First-principles data

Pt on Cu's site in amorphous Cu50Zr50, mean over sites by r2SCAN (remark: a learned potential made the glass) -> Bader charge of Pt -2.12 e, Bader volume of Pt 25.2 Å³, magnetic moment of Pt 0 μB, distance from Pt to its nearest atom 2.59 Å